Simulation summary

With r2SCAN meta-GGA, we obtain for the Al-Ga pair (Al_Ga–Gaᵢ) in β-gallium(III) oxide in #12 (net charge +3, at the Ga lattice position having 4 O atoms 1.84 to 1.87 Å away) (remark: such values missed their lab check, which had only other elements) an initial-state Ga 2p binding-energy shift from the perfect crystal (one atom 1.5 Å from the defect's centre) of 1.91 eV, an initial-state Ga 2p binding-energy shift from the perfect crystal (one atom 3.0 Å from the defect's centre) of 0.77 eV, an initial-state Ga 2p binding-energy shift from the perfect crystal (one atom 3.5 Å from the defect's centre) of 1.98 eV, an initial-state Ga 2p binding-energy shift from the perfect crystal (mean over 2 atoms 3.6 Å from the defect's centre) of 0.81 eV and an initial-state Ga 2p binding-energy shift from the perfect crystal (one atom 3.9 Å from the defect's centre) of 1.56 eV.
With r2SCAN meta-GGA, we obtain for substitutional F on the N site in wurtzite gallium(III) nitride (q = 0) (remark: such values missed their lab check, which had only other elements) an initial-state Ga 2p binding-energy shift from the perfect crystal (one atom 1.9 Å from the defect's centre) of 0.53 eV, an initial-state Ga 2p binding-energy shift from the perfect crystal (one atom 2.0 Å from the defect's centre) of 0.63 eV, an initial-state Ga 2p binding-energy shift from the perfect crystal (one atom 2.3 Å from the defect's centre) of 0.08 eV, an initial-state Ga 2p binding-energy shift from the perfect crystal (one atom 2.8 Å from the defect's centre, the lower in value of 2 sorts there) of -0.23 eV, an initial-state Ga 2p binding-energy shift from the perfect crystal (one atom 2.8 Å from the defect's centre, the higher in value of 2 sorts there) of 0.08 eV and an initial-state Ga 2p binding-energy shift from the perfect crystal (one atom 3.1 Å from the defect's centre) of 0.03 eV.